DFT results

bare RuAl (110) substrate, O atom (bonded to H and C, and to Ru of the surface) of intact adsorbed EtCOOH, adsorbed at a surface density of 1.00 × 10¹⁴ per cm² / r²SCAN+rVV10 / bonded O–H distance: 0.97 Å / bonded O–C distance: 1.45 Å / adsorbate–surface O–Ru bond length: 2.22 Å / vertical position with respect to the top non-H surface atom prior to adsorption: 2.1 Å
(101)-oriented α-cristobalite SiO₂ with surface concentrations of 2.4 × 10¹⁴ OSi(CH3)3/cm² and 2.4 × 10¹⁴ OH/cm², surface O atom (bonded to H and Si, and to Al of the adsorbate; 3.4 Å below the adsorbate-free surface's top heavy atom) beside intact adsorbed AlEt3, adsorbed at a surface density of 0.61 × 10¹⁴ per cm² / r²SCAN+rVV10 (remark: one of several forms of this termination) / bonded O–H distance: 0.97 Å / bonded O–Si distance: 1.67 Å / substrate–adsorbate bond distance d(O–Al): 2.00 Å
amorphous Al₂O₃ surface at a coverage of 7.2 OH per nm², O atom (in a molecule with no bond to the surface; bonded to H and O; accepting an H bond from O, donating an H bond to O; one of 2 alike) of intact adsorbed H2O2, adsorbed at a surface density of 0.90 × 10¹⁴ per cm² / r²SCAN+rVV10 (remark: one small patch, and a learned potential made the glass; the surface is metastable, as it has a lower form) / bonded O–H distance: 1.00 Å / internuclear distance of the oxygen-oxygen bond: 1.46 Å / H-to-acceptor distance in the hydrogen bond received from oxygen: 2.17 Å / H···O distance of the donated hydrogen bond: 1.63 Å / vertical position with respect to the top non-H surface atom prior to adsorption: -1.0 Å
amorphous InGaZnO₄ surface at a coverage of 6.9 OH per nm², surface O atom (bonded to H and Ga, and to Si of the adsorbate; 1.4 Å below the adsorbate-free surface's top heavy atom) beside intact adsorbed SiH3(NMe2), adsorbed at a surface density of 0.86 × 10¹⁴ per cm² / r²SCAN+rVV10 (remark: one small patch, and a learned potential made the glass; the surface is metastable, as it has a lower form; partly dissociated, with a bond stretched by over 18%) / bonded O–H distance: 0.97 Å / bonded O–Ga distance: 2.11 Å / substrate–adsorbate bond distance d(O–Si): 1.72 Å
hydroxylated monoclinic HfO2(-111), with 2.3 terminal OH and 2.3 bridging OH per nm², surface O atom (bonded to H and 2 Hf, and to Hf of the adsorbate; donating an H bond to O; 0.5 Å below the adsorbate-free surface's top heavy atom) beside intact adsorbed Hf(MeCp)2Me(OMe), coverage 0.76 per nm² / r²SCAN+rVV10 / bonded O–H distance: 1.00 Å / shortest O–Hf bond: 2.20 Å / longest O–Hf bond: 2.24 Å / substrate–adsorbate bond distance d(O–Hf): 2.62 Å / H···O distance of the donated hydrogen bond: 1.66 Å
bare Si(100), with buckled dimers (p(2×2)), O atom (bonded to H and C) of intact adsorbed acetic acid, coverage 0.85 per nm² / r²SCAN+rVV10 / bonded O–H distance: 0.97 Å / bonded O–C distance: 1.39 Å / vertical position with respect to the top non-H surface atom prior to adsorption: 2.1 Å
hydroxylated wurtzite ZnO(0001), with 5.6 bridging OH per nm², surface O atom (bonded to H and Zn, and to Zn of the adsorbate; 0.6 Å above the adsorbate-free surface's top heavy atom) beside the adsorbed product of the step O-H* + ZnEt2 → O-ZnEt* + C2H6, coverage 0.92 per nm² / r²SCAN+rVV10 (remark: the slab has an unscreened polarization field; the product may have lower forms) / bonded O–H distance: 0.96 Å / bonded O–Zn distance: 1.98 Å / substrate–adsorbate bond distance d(O–Zn): 2.02 Å
Ru(0001), with a quarter layer of O in hcp hollows (2×2), O atom (bonded to H and C; donating an H bond to O) of intact adsorbed HCOOH, coverage 0.99 per nm² / r²SCAN+rVV10 / bonded O–H distance: 1.01 Å / bonded O–C distance: 1.29 Å / H···O distance of the donated hydrogen bond: 1.55 Å / vertical position with respect to the top non-H surface atom prior to adsorption: 2.2 Å
clean NiSi(010) (Pnma setting, b the shortest axis), O atom (in OH; bonded to H, and to Si of the surface; donating an H bond to O) of reacted H2O2 (split into 2 × OH (on Si)), adsorbed at a surface density of 0.89 × 10¹⁴ per cm² / r²SCAN+rVV10 (remark: the thin slab distorts; the surface is metastable, as it has a lower form; other products may be lower) / bonded O–H distance: 0.97 Å / adsorbate–surface O–Si bond length: 1.64 Å / H···O distance of the donated hydrogen bond: 1.87 Å / vertical position with respect to the top non-H surface atom prior to adsorption: 1.7 Å